First-principles data

formula; case; theory; remark; result
clean Ge(111)-2×2 with adatoms; "reaction PH2C(CH3)3(g) → PH2* + C(CH3)3* (dissociative adsorption; PH2 goes to the Ge rest atom and C(CH3)3 to the Ge adatom) at an adatom and the nearest rest atom (bare Ge and bare Ge), 1.66 nm² cell"; r2SCAN+rVV10; "not checked against measurements; other bonds change too"; reaction energy relative to the separated reactants -1.23 eV
non-crystalline GeSe; reaction Ge-Ge + NH3 → Ge-NH2 + H-Ge of one molecule with one Ge-Ge bond, at a 2.64 Å bond chosen as representative, where the Ge under attack is bound to 2 Se and 1 Ge and the departing Ge to 2 Se and 2 Ge, the latter's back bonds at 109°, 111° and 131° to the bond; rev-vdW-DF2 on r2SCAN+rVV10 geometries; "the same calculation in r2SCAN+rVV10 missed its lab check on reaction energies; a learned potential made the glass; other bonds change too; includes a lasting rearrangement of the glass"; E(product) − E(empty glass) − E(free molecule) 2.00 eV
hydrogen loss from adsorbed C2H5 (C2H5* → C2H4* + H*) on the Si/Ti-terminated C54-TiSi2(131) slab with bulk axes a < b < c; -; r2SCAN+rVV10//rev-vdW-DF2; not checked against measurements; ΔE of reaction with adsorbates at infinite separation 0.18 eV
reaction CO* → C* + O* on Al/Co-terminated CoAl(110) precovered with 6.6 AlCl per nm²; lateral cell area: 0.91 nm²; optB88-vdW//rev-vdW-DF2; not checked against measurements; ΔE of reaction with adsorbates at infinite separation 0.50 eV
surface PF dissociation, PF* → F* + P*, on NiSi(010) terminated by both Ni and Si, Miller indices in the b < a < c axis convention; -; RPBE//rev-vdW-DF2; not checked against measurements; ΔE of reaction with adsorbates at infinite separation -1.26 eV
elementary step CNH* → NH* + C* on the Si-terminated HfSi(210) slab (lattice axes b < c < a); -; rev-vdW-DF2; "not checked against measurements; the surface itself rearranges"; ΔE of reaction with adsorbates at infinite separation -0.61 eV
Hf(NH2)F2* fragmentation step giving HfF2* + NH2* on a HfN(100) slab with an Hf/N mixed termination; -; RPBE//rev-vdW-DF2; this method puts whole depositions too far uphill; ΔE of reaction with adsorbates at infinite separation 0.80 eV
clean Al-adatom AlN(0001)-(2×2) surface; "reaction AlCl3(g) → AlCl2* + Cl* (dissociative adsorption; AlCl2 goes to the Al adatom and Cl to the Al rest atom) at an adatom and the nearest rest atom (bare Al and bare Al), lateral cell area of 1.00 nm²"; r2SCAN+rVV10; "not checked against measurements; one fragment hasn't reached its own site; other bonds change too"; reaction energy relative to the separated reactants -3.21 eV
the reaction cyclo[C(CH)CCCHCH(O)]* + O* → cyclo[C(CH)CCCCH(O)]* + OH* on Ir(100); -; rev-vdW-DF2; not checked against measurements; ΔE of reaction with adsorbates at infinite separation 0.37 eV
CH3C(CH)O(ads) → CH3C(C)O(ads) + H(ads) on the Pt(111) surface; -; rev-vdW-DF2; not checked against measurements; ΔE of reaction with adsorbates at infinite separation -0.13 eV
the reaction NH3* + O* → NH2* + OH* on Al-terminated Ni2Al3(10-11); -; optB88-vdW//rev-vdW-DF2; not checked against measurements; ΔE of reaction with adsorbates at infinite separation -0.17 eV
dissociation of adsorbed Al(C2H5)Cl2 into Al(C2H5)Cl* and Cl* on Al-terminated NiAl(100); -; r2SCAN+rVV10//rev-vdW-DF2; this method puts whole depositions too far uphill; ΔE of reaction with adsorbates at infinite separation 0.03 eV